Computed values

DFT-HSE06 run on ordered Hf0.5Zr0.5O2 (Pc, #7), pair made of a W dopant on a Hf site and the O self-interstitial (W_Hf–O_i), polar orthorhombic phase, Hf and Zr in alternate (001) planes, charge -2, spin 1, about C1 symmetry, nucleus: Zr with 8 O at 2.06 to 2.87 Å, 3.51 Å from the atom with the most spin (remark: hardly checked against measurements for such a metal; the isotropic part is numerically unsure by about 3 MHz; the isotropic part lacks core polarization) finished: ⁹¹Zr isotropic hyperfine coupling constant = -5.35 MHz
r2SCAN on HSE06 geometries run on monoclinic O2Zr, Os dopant on a Zr site (OsZr), charge +2, spin 1, about C1 symmetry, nucleus: Zr with 7 O at 2.04 to 2.27 Å, 3.46 Å from the atom with the most spin (remark: hardly checked against measurements for such a metal; the isotropic part is numerically unsure by about 3 MHz; the isotropic part lacks core polarization; in a test radical the isotropic part was over 25% off the all-electron value) finished: ⁹¹Zr isotropic hyperfine coupling constant = -5.97 MHz